Simulation summary

Compound, Space group, System, Functional, Result
LaPdSn, P-62m, -, r²SCAN, plasma energy 2.1 eV; root mean square Fermi speed 0.41 ×10⁶ m/s; states of both spins at Fermi level 0.24 per eV per atom; electron phonon coupling lambda 0.17; transport electron phonon coupling 0.18; phonon energy below which half of the transport coupling lies 10 meV
βII-trilithium vanadate, -, O 1s core level, HSE06, binding energy from the valence band top 526.28 eV